Compound & Space group & Functional & Result \\
\hline
LaMgIrGe$_{2}$ & I-4m2 & r2SCAN & La 5d PDOS per atom integrated over occupied states 2.3; centre of gravity of the occupied La 5d states with respect to the Fermi energy -2.35 eV; La 4f PDOS per atom integrated over occupied states 0.2; centre of gravity of the occupied La 4f states with respect to the Fermi energy -1.77 eV; Ir 5d PDOS per atom integrated over occupied states 8.2; centre of gravity of the occupied Ir 5d states with respect to the Fermi energy -2.38 eV \\
C$_{26}$H$_{28}$Cl$_{2}$CuN$_{4}$Se$_{4}$ & P-1 & r2SCAN+rVV10 & N 2p PDOS per atom integrated over occupied states 3.6; VBM-referenced center of mass of the occupied N 2p partial DOS -4.98 eV; H 1s PDOS per atom integrated over occupied states 0.7; VBM-referenced center of mass of the occupied H 1s partial DOS -6.24 eV; Cu 3d PDOS per atom integrated over occupied states 9.3; VBM-referenced center of mass of the occupied Cu 3d partial DOS -2.42 eV \\
La$_{4}$O$_{4}$BrCl$_{3}$ & P4mm & r2SCAN & Br 4p PDOS per atom integrated over occupied states 5.4; VBM-referenced center of mass of the occupied Br 4p partial DOS -1.40 eV; Cl 3p PDOS per atom integrated over occupied states 5.5; VBM-referenced center of mass of the occupied Cl 3p partial DOS -1.81 eV \\
C$_{10}$H$_{12}$N$_{2}$O$_{5}$ & P2$_{1}$ & r2SCAN+rVV10 & C 2p PDOS per atom integrated over occupied states 2.5; VBM-referenced center of mass of the occupied C 2p partial DOS -5.43 eV; H 1s PDOS per atom integrated over occupied states 0.6; VBM-referenced center of mass of the occupied H 1s partial DOS -5.73 eV; O 2p PDOS per atom integrated over occupied states 4.6; VBM-referenced center of mass of the occupied O 2p partial DOS -3.57 eV \\
NiRh$_{4}$Zn$_{3}$ & Pmmm & r2SCAN & Ni 3d PDOS per atom integrated over occupied states 8.6; centre of gravity of the occupied Ni 3d states with respect to the Fermi energy -2.12 eV; Rh 4d PDOS per atom integrated over occupied states 8.6; centre of gravity of the occupied Rh 4d states with respect to the Fermi energy -2.14 eV; Zn 3d PDOS per atom integrated over occupied states 10; centre of gravity of the occupied Zn 3d states with respect to the Fermi energy -6.76 eV \\
Cs2Tl2SnBr6 & C2/m & r2SCAN+rVV10 & Cs 5p PDOS per atom integrated over occupied states 6.0; VBM-referenced center of mass of the occupied Cs 5p partial DOS -7.75 eV; Tl 6s PDOS per atom integrated over occupied states 1.9; VBM-referenced center of mass of the occupied Tl 6s partial DOS -4.14 eV; Tl 6p PDOS per atom integrated over occupied states 0.8; Sn 5s PDOS per atom integrated over occupied states 1.9 \\
KEuCr$_{2}$O$_{8}$ & C2/m & r2SCAN & Cr 3d PDOS per atom integrated over occupied states 3.9; VBM-referenced center of mass of the occupied Cr 3d partial DOS -3.79 eV; O 2p PDOS per atom integrated over occupied states 4.7; VBM-referenced center of mass of the occupied O 2p partial DOS -2.19 eV \\
Y3Ga2Al & Pnma & r2SCAN & Y 4d PDOS per atom integrated over occupied states 2.0; centre of gravity of the occupied Y 4d states with respect to the Fermi energy -1.47 eV; Ga 4s PDOS per atom integrated over occupied states 1.1; centre of gravity of the occupied Ga 4s states with respect to the Fermi energy -6.21 eV; Ga 4p PDOS per atom integrated over occupied states 2.5; centre of gravity of the occupied Ga 4p states with respect to the Fermi energy -1.72 eV \\
CaLa$_{2}$YRu & P4/mmm & r2SCAN & La 5d PDOS per atom integrated over occupied states 2.3; centre of gravity of the occupied La 5d states with respect to the Fermi energy -1.61 eV; La 4f PDOS per atom integrated over occupied states 0.2; centre of gravity of the occupied La 4f states with respect to the Fermi energy -1.55 eV; Y 4d PDOS per atom integrated over occupied states 1.8; centre of gravity of the occupied Y 4d states with respect to the Fermi energy -1.47 eV \\
Ti$_{6}$Co$_{2}$N & P2$_{1}$/c & r2SCAN & Ti 3d PDOS per atom integrated over occupied states 2.8; centre of gravity of the occupied Ti 3d states with respect to the Fermi energy -1.86 eV; Co 3d PDOS per atom integrated over occupied states 7.9; centre of gravity of the occupied Co 3d states with respect to the Fermi energy -2.25 eV; N 2p PDOS per atom integrated over occupied states 4.2; centre of gravity of the occupied N 2p states with respect to the Fermi energy -5.51 eV \\
Rb$_{2}$ReBr$_{4}$F$_{2}$ & C2/m & r2SCAN+rVV10 & F 2p PDOS per atom integrated over occupied states 5.6; VBM-referenced center of mass of the occupied F 2p partial DOS -4.61 eV \\
Yb$_{3}$TaO$_{6}$ & C2/m & r2SCAN & Yb 5d PDOS per atom integrated over occupied states 0.9; centre of gravity of the occupied Yb 5d states with respect to the Fermi energy -5.97 eV; Yb 4f PDOS per atom integrated over occupied states 13.6; centre of gravity of the occupied Yb 4f states with respect to the Fermi energy -0.70 eV; Ta 5d PDOS per atom integrated over occupied states 2.4; centre of gravity of the occupied Ta 5d states with respect to the Fermi energy -6.99 eV \\
NaTlUCl$_{6}$ & P-31c & r2SCAN+U & Tl 6s PDOS per atom integrated over occupied states 2.0; VBM-referenced center of mass of the occupied Tl 6s partial DOS -3.45 eV; Tl 6p PDOS per atom integrated over occupied states 0.6; U 6d PDOS per atom integrated over occupied states 2.1; U 5f PDOS per atom integrated over occupied states 2.7; VBM-referenced center of mass of the occupied U 5f partial DOS -0.81 eV \\
CaRh$_{2}$GaSn & P4/nmm & r2SCAN & Rh 4d PDOS per atom integrated over occupied states 8.6; centre of gravity of the occupied Rh 4d states with respect to the Fermi energy -2.37 eV; Ga 4s PDOS per atom integrated over occupied states 1.3; centre of gravity of the occupied Ga 4s states with respect to the Fermi energy -6.80 eV; Ga 4p PDOS per atom integrated over occupied states 2.2; centre of gravity of the occupied Ga 4p states with respect to the Fermi energy -2.85 eV \\
YPd$_{6}$O$_{8}$ & Fm-3m & r2SCAN & Y 4d PDOS per atom integrated over occupied states 1.1; centre of gravity of the occupied Y 4d states with respect to the Fermi energy -4.50 eV; Pd 4d PDOS per atom integrated over occupied states 8.5; centre of gravity of the occupied Pd 4d states with respect to the Fermi energy -2.16 eV; O 2p PDOS per atom integrated over occupied states 4.9; centre of gravity of the occupied O 2p states with respect to the Fermi energy -4.26 eV \\
Rb4PuO5 & I4/m & r2SCAN+U & O 2p PDOS per atom integrated over occupied states 4.8; VBM-referenced center of mass of the occupied O 2p partial DOS -2.18 eV \\
ScIrPdGa & I-4m2 & r2SCAN & Sc 3d PDOS per atom integrated over occupied states 1.8; centre of gravity of the occupied Sc 3d states with respect to the Fermi energy -2.97 eV; Ir 5d PDOS per atom integrated over occupied states 8.1; centre of gravity of the occupied Ir 5d states with respect to the Fermi energy -2.84 eV; Pd 4d PDOS per atom integrated over occupied states 9.2; centre of gravity of the occupied Pd 4d states with respect to the Fermi energy -3.87 eV \\
MnSc2VO6 & P1 & r2SCAN+U & O 2p PDOS per atom integrated over occupied states 5.0; VBM-referenced center of mass of the occupied O 2p partial DOS -3.77 eV \\
Y$_{2}$Ni$_{2}$Pt$_{5}$Al & P4/mbm & r2SCAN & Al 3p PDOS per atom integrated over occupied states 2.2; centre of gravity of the occupied Al 3p states with respect to the Fermi energy -3.61 eV \\
K2YNb5O15 & P4/mbm & r2SCAN & O 2p PDOS per atom integrated over occupied states 4.9; VBM-referenced center of mass of the occupied O 2p partial DOS -2.44 eV \\
Na$_{2}$CeUCl$_{8}$ & P2/m & r2SCAN+U & Ce 5d PDOS per atom integrated over occupied states 1.5; Ce 4f PDOS per atom integrated over occupied states 1.2; VBM-referenced center of mass of the occupied Ce 4f partial DOS -1.27 eV; U 6d PDOS per atom integrated over occupied states 1.6; U 5f PDOS per atom integrated over occupied states 3.2; VBM-referenced center of mass of the occupied U 5f partial DOS -0.09 eV \\
KCuTe & P6$_{3}$/mmc & r2SCAN+rVV10 & Te 5p PDOS per atom integrated over occupied states 5.0; VBM-referenced center of mass of the occupied Te 5p partial DOS -3.13 eV \\
La3CuAl3Sn2 & P-62m & r2SCAN & Al 3p PDOS per atom integrated over occupied states 2.1; centre of gravity of the occupied Al 3p states with respect to the Fermi energy -2.69 eV; Sn 5s PDOS per atom integrated over occupied states 1.3; centre of gravity of the occupied Sn 5s states with respect to the Fermi energy -7.31 eV; Sn 5p PDOS per atom integrated over occupied states 2.7; centre of gravity of the occupied Sn 5p states with respect to the Fermi energy -2.06 eV \\
PrCuGe$_{2}$ & Cmcm & r2SCAN & Ge 4p PDOS per atom integrated over occupied states 2.9; centre of gravity of the occupied Ge 4p states with respect to the Fermi energy -3.40 eV \\